First-principles data

K4HfS4 (space group P-1) by HSE => calculated E_g (direct) 4.17 eV, calculated band gap with SOC 4.12 eV, calculated smallest direct gap including spin–orbit coupling (SOC) 4.17 eV
La4Mo2O11 (space group P42/n) by r²SCAN+U => K_0 133 GPa
Ni5Pd6Cu (space group Immm) by r²SCAN => average QTAIM atomic volume of Ni 10.9 Å^3, average QTAIM atomic volume of Pd 15.1 Å^3, average QTAIM atomic volume of Cu 10.9 Å^3
KTi8O16 (space group P-1) by r²SCAN+U => atomic volume 12.3 Å³/atom
Ti2ICl5 (space group Amm2) by r²SCAN+U+rVV10 => I quadrupolar coupling constant C_Q (absolute value) 420 MHz, I NQR frequency ν_NQR (highest line) 115 MHz
Sr3USc2P6 (space group C2/m) by HSE => calculated E_gap 1.36 eV
Sc2MgCSb (space group P4/mmm) by r²SCAN => electronic density of states at the Fermi level N(E_F) 0.37 per eV per atom
Sr3Mg2Zn4 (space group C2/m) by r²SCAN => NN Zn–Zn separation 2.68 angstrom, nearest-neighbour bond length d(Mg–Zn) 2.86 angstrom, nearest-neighbour bond length d(Sr–Zn) 3.09 angstrom
MnFeCo2Ir2Ga2 (space group P-4m2) by r²SCAN => nearest-neighbour bond length d(Co–Ga) 2.54 angstrom, nearest-neighbour bond length d(Fe–Co) 2.54 angstrom, nearest-neighbour bond length d(Fe–Ir) 2.55 angstrom, nearest-neighbour bond length d(Ir–Ga) 2.55 angstrom, nearest-neighbour bond length d(Mn–Ir) 2.56 angstrom
FePt2Zn (space group Pmmm) by r²SCAN => G 84.3 GPa, Young's modulus (Y) 223 GPa, Poisson's ratio 0.32, density 15.1 g/cm3, incompressibility K 208 GPa, universal anisotropic index 0.48
NaLaTe2O8 (space group I-4) by r²SCAN => conduction-band effective mass 0.54 mₑ
Sc2O2Te (space group I4/mmm) by r²SCAN => ΔH_f -3.00 eV/atom